A surface O atom (bonded to 3 Hf, and to N of the adsorbate; 1.2 Å below the adsorbate-free surface's top heavy atom) beside intact adsorbed NH on hydroxylated (-111) face of monoclinic-phase HfO2 bearing 2.3 terminal and 2.3 bridging OH groups per square nanometer (coverage 0.76 per nm²) was studied in HSE06 ΔSCF on r2SCAN+rVV10 geometries (remark: its lab check passed, but had no case like this), where its O 1s binding energy (referenced to the vacuum level of the adsorbate-free surface, calibrated to one measured line) equals 537.14 eV and its O 1s BE shift from the substrate signal equals 1.95 eV.
Within DFT-r2SCAN, an O atom (bonded to 1 In and 3 Zn; 3.52 Å from the defect) at interstitial H (charge +1; as a hydroxyl; nearest metals In at 2.7 Å, In at 2.8 Å, Zn at 2.8 Å, Zn at 2.8 Å and Ga at 3.1 Å) in amorphous phase of In-Ga-Zn-O with 2:1:3 cation stoichiometry (remark: not checked against measurements; a learned potential made the glass; includes a lasting rearrangement of the glass; without the cell's charged background, about 0.2 eV higher per unit of positive charge; with the core hole its sign may differ) is found to have an initial-state contribution to the O 1s binding energy shift from the average over O atoms in the defect-free film of -0.05 eV and a ΔEB(O 1s, initial state) with respect to the same site in the defect-free cell of 0.02 eV.
S_i diffusion in anatase TiO2 (I4_1/amd) (path: the lowest for long-range travel, charge +2) was studied in DFT-PBEsol (remark: not checked against measurements), where its lowest principal value of the elastic dipole difference, saddle point minus orientation-averaged ground state (positive = expansive) equals -2.4 eV, its intermediate principal component of the activation elastic dipole, saddle point minus orientation-averaged ground state (positive if it expands the crystal) equals 2.4 eV and its largest eigenvalue of ΔPij = Pij(saddle) − ⟨Pij(ground state)⟩ averaged over orientations (positive for lattice expansion) equals 5.8 eV.
Within PBEsol on r2SCAN geometries, an extra Ni atom in borosilicate glass with four B to 15 Si (charge -1, Fermi level at mid-gap, mean over cells' lowest sites) (remark: not checked against measurements; the glass is a bond-switching model) is found to have an E_sol vs. bulk Ni of 4.58 eV and a solution energy relative to a free Ni atom of -0.88 eV.